Computed values

amorphous InGaZnO4 of low density (5.24 g/cm³), O atom (bonded to 3 In and 1 Ga; 2.35 Å from the defect) at an O vacancy (charge +2; the missing O was bonded to 1 In and 2 Ga; nearest metals Ga at 1.9 Å, Ga at 2.2 Å, In at 2.7 Å, Ga at 3.2 Å and Zn at 3.5 Å)
functional: HSE06 on r²SCAN geometries
remark: such values missed their lab check; a learned potential made the glass
oxygen-17 quadrupolar coupling C_Q: 3.55 MHz